N migration toward the interior of molybdenum at its stepped (321) surface, θ_N = 10.8 nm⁻² (6 atoms/cell), least-bound adatom, IS: lowest on-surface minimum, FS: lowest subsurface minimum at depth ≤ 2.15 Å, rest of the adlayer still adsorbed by r²SCAN+rVV10 + harmonic transition-state theory on rescaled rev-vdW-DF2 geometries and vibrations (remark: not checked against measurements; a whole plane shifted sideways, so it may depend on the slab's size) -> log10 k (k in s⁻¹) at 200 °C -10.0, log10 k (k in s⁻¹) at 300 °C -6.0, log10 k (k in s⁻¹) at 400 °C -3.1